DFT results

r²SCAN+rVV10 shifted to the HSE06 gap predicts that CaKP [P4/nmm] has a calculated onset energy in excess of the band gap E_g of 0.28 eV, an absorption threshold for vertical transitions at α = 10 μm⁻¹ of 3.03 eV, a linear absorption coefficient (direct transitions, 589 nm) of 0.00 per μm and an ideal solar conversion efficiency of a 0.5 micron thick PV cell without phonon-assisted absorption of 7.1 %.
r²SCAN+rVV10 shifted to the HSE06 gap predicts that AcLiI4 [C2/m] has a refractive index n at 13° from [100] (λ = 589 nm) of 2.02, a refractive index along the b axis at 589 nm of 2.05 and a refractive index at 589 nm at 15° to the c axis of 2.10.